Calculated properties

We ran DFT-PBEsol on tetragonal As2 Co2 K1 [I4/mmm] and found that its room-temperature resistivity is 23.5 μΩ·cm.

When tetragonal La1 Rh1 Ru1 Si2 [I-4m2] is calculated with DFT-PBEsol, the room-temperature resistivity is 19.5 μΩ·cm.

We ran DFT-r2SCAN on Sc5N4S [R-3m] and found that its room-temperature resistivity is 27.2 μΩ·cm.

When cubic Ga1 Ni1 Si1 [F-43m] is calculated with DFT-r2SCAN, the room-temperature resistivity is 7.4 μΩ·cm.

We ran DFT-r2SCAN on rhombohedral Ir2 Li3 [R-3m] and found that its room-temperature resistivity is 9.6 μΩ·cm.

When hexagonal Se2 Ta1 Tl1 [P-6m2] is calculated with DFT-PBEsol, the room-temperature resistivity is 106.9 μΩ·cm.

When orthorhombic Ca2 Li1 N2 Ni1 [Pmmm] is calculated with DFT-PBEsol, the room-temperature resistivity is 3.0 μΩ·cm.

When cubic Ni2 Sc1 Zn1 [Fm-3m] is calculated with DFT-PBEsol, the room-temperature resistivity is 14.9 μΩ·cm.

When orthorhombic Be1 Ca2 Pt2 [Immm] is calculated with DFT-r2SCAN, the room-temperature resistivity is 10.3 μΩ·cm.

When trigonal Be2 Ge1 Ni1 Ru2 [P-3m1] is calculated with DFT-r2SCAN, the room-temperature resistivity is 10.3 μΩ·cm.

We ran DFT-r2SCAN on trigonal K1 Pt2 Sb2 Th1 [P-3m1] and found that its room-temperature resistivity is 45.6 μΩ·cm.

When hexagonal ordered CeGe0.5Si1.5 [P-6m2] is calculated with DFT-PBEsol, the room-temperature resistivity is 24.3 μΩ·cm.

When rhombohedral Sb2 Sc1 Y1 [R-3m] is calculated with DFT-r2SCAN, the room-temperature resistivity is 19.6 μΩ·cm.

When HfCu2Be3 [P6/mmm] is calculated with DFT-r2SCAN, the room-temperature resistivity is 16.0 μΩ·cm.

We ran DFT-r2SCAN on cubic Po1 Th1 [Pm-3m] and found that its room-temperature resistivity is 9.9 μΩ·cm.

When pyrite-type RhSe2 [Pa-3] is calculated with DFT-PBEsol, the room-temperature resistivity is 59.0 μΩ·cm.

When tetragonal Ag1 Hf1 [P4/nmm] is calculated with DFT-r2SCAN, the room-temperature resistivity is 16.9 μΩ·cm.

We ran DFT-PBEsol on hexagonal C1 Ta1 [P6_3/mmc] and found that its room-temperature resistivity is 30.0 μΩ·cm. As measured, C1 Ta1 (NaCl type, Fm-3m) has a resistivity of 30 μΩ cm.

We ran DFT-r2SCAN on NbAl2B6 [P6/mmm] and found that its room-temperature resistivity is 9.3 μΩ·cm.

When trigonal Ca2 N1 [P-3m1] is calculated with DFT-PBEsol, the room-temperature resistivity is 9.8 μΩ·cm.

We ran DFT-PBEsol on hexagonal Ca3 N1 Na1 [P6_3/mmc] and found that its room-temperature resistivity is 14.4 μΩ·cm.

When hexagonal B2 Co3 P1 Ti3 [P-62m] is calculated with DFT-r2SCAN, the room-temperature resistivity is 25.9 μΩ·cm.

When LaZn2Al2 [I4/mmm] is calculated with DFT-PBEsol, the room-temperature resistivity is 14.1 μΩ·cm.

When tetragonal H3 Li3 Pd1 [P4/mmm] is calculated with DFT-r2SCAN, the room-temperature resistivity is 16.3 μΩ·cm.

We ran DFT-r2SCAN on La3TlN [Pm-3m] and found that its room-temperature resistivity is 42.1 μΩ·cm.

When tetragonal Cu2 Lu1 Si2 [I4/mmm] is calculated with DFT-PBEsol, the room-temperature resistivity is 9.5 μΩ·cm.

When TiWTc2 [Fm-3m] is calculated with DFT-PBEsol, the room-temperature resistivity is 7.3 μΩ·cm.

When SrNiIn4 [Cmcm] is calculated with DFT-r2SCAN, the room-temperature resistivity is 16.8 μΩ·cm.

We ran DFT-PBEsol on tetragonal Au1 In1 Pd2 [I4/mmm] and found that its room-temperature resistivity is 5.2 μΩ·cm.

When tetragonal Cu1 In1 Pt2 [P4/mmm] is calculated with DFT-r2SCAN, the room-temperature resistivity is 7.4 μΩ·cm.

When hexagonal C2 In1 S1 Zr4 [P-6m2] is calculated with DFT-r2SCAN, the room-temperature resistivity is 19.7 μΩ·cm.

We ran DFT-r2SCAN on ThCr2Si2-type LaIr2Si2 and found that its room-temperature resistivity is 15.7 μΩ·cm.